Calculations on Ba2FeNbO6 (P4/mmm) (-3% biaxial strain in the (110) plane) with PET-OMat-S (machine-learned potential) (remark: not the ground state) yield an atomic volume of 13 Å^3/atom.